PBEsol predicts that the UPAs (100) surface (P4/nmm, No. 129) (9.5 Å thick layer) has a net magnetic moment of 0.5 μB per atom.
r²SCAN gives the UPt (001) surface (Cmcm, No. 63) (4.0 Å thick layer) a net magnetic moment of 1.5 μB per atom.
N12 gives the LaRuSbO6 (11-20) surface (P312, No. 149) (10.5 Å thick layer) a net magnetic moment of 0.1 μB per atom.
r²SCAN gives the Co2NiCu (100) surface (I-4m2, No. 119) (7.0 Å thick layer) a net magnetic moment of 1.1 μB per atom.
PBEsol predicts that VPt7 (I4/mmm, No. 139) has a net magnetic moment of 0.1 μB per atom.
HSE12s predicts that the CaFe2Si2 (101) surface (I4/mmm, No. 139) (7.2 Å thick layer) has a net magnetic moment of 1.0 μB per atom.
PBEsol predicts that the (001) surface of ferberite (FeWO4) (P2/c) (4.9 Å film) has a net magnetic moment of 0.7 μB per atom.
HISS predicts that the (101) surface of Mn3B2 (P4/mbm) (7.7 Å film) has a net magnetic moment of 1.9 μB per atom.
HSEsol gives the (100) surface of LaMnFeSi2 (I-4m2) (7.9 Å film) a net magnetic moment of 1.3 μB per atom.
HISS predicts that the (11-20) surface of CuO2Br (R-3m) (4.7 Å film) has a net magnetic moment of 0.3 μB per atom.
PBEsol predicts that B19 TiAu (Pmma, No. 51) has a net magnetic moment of 0.3 μB per atom.
HSEsol predicts that the (11-20) surface of KCrO2 (P63/mmc) (7.6 Å film) (remark: not the ground state) has a net magnetic moment of 0.8 μB per atom.